Calculated properties

## a free-standing (110) film of 6 cation layers cut from tetragonal (P42/nmc) HfO2, indexed on a 3.6 × 3.6 × 5.2 Å cell, with 2 × (O replaced by NH) on each face per 26 Å² cell
r²SCAN+rVV10 results
remark: not checked against measurements; it may have no barrier to the lower form; only metastable
distance between cation planes 1 and 2, counting inward from the surface (average of top and bottom faces): 2.510 Å
distance between cation planes 2 and 3, counting inward from the surface (average of top and bottom faces): 2.545 Å
distance between cation planes 3 and 4, counting inward from the surface (average of top and bottom faces): 2.534 Å